Simulation summary

DFT (PBEsol) predicts that Sn3Ge4 [R-3m] has a density of states within about 0.4 eV of the Fermi level of 0.085 states/eV per atom, a shear modulus (Hill average) of 30.75 GPa, a Young's modulus (Hill average) of 77.46 GPa, an elastic constant C11 of 98.23 GPa, an elastic constant C12 of 34.31 GPa and an elastic constant C13 of 28.08 GPa.
DFT (r2SCAN) gives Al3PAs2 [P63mc] a hole mass (harmonic mean over directions) of 0.358 m_e.